According to derived from diffusion Monte Carlo on cohesion (with LDA's fixed nodes) and from the RPA on formation and cohesion (on r2SCAN's orbitals), Sb(BF4)F4 (space group Cmcm) has a RPA underestimation of the cohesive energy of 0.29 eV atom⁻¹. At the derived from diffusion Monte Carlo on cohesion (with LDA's fixed nodes) and from the RPA on formation and cohesion (on r2SCAN's orbitals) level, B3N3I2 (space group C2) shows a RPA underestimation of the cohesive energy of 0.31 eV atom⁻¹. At the derived from diffusion Monte Carlo on cohesion (with LDA's fixed nodes) and from the RPA on formation and cohesion (on r2SCAN's orbitals) level, AsS2 (space group P21) shows a RPA underestimation of the cohesive energy of 0.06 eV atom⁻¹. According to derived from diffusion Monte Carlo on cohesion (with LDA's fixed nodes) and from the RPA on formation and cohesion (on r2SCAN's orbitals), MgAl2SiN4 (space group Pmn21) has a RPA underestimation of the cohesive energy of 0.23 eV atom⁻¹.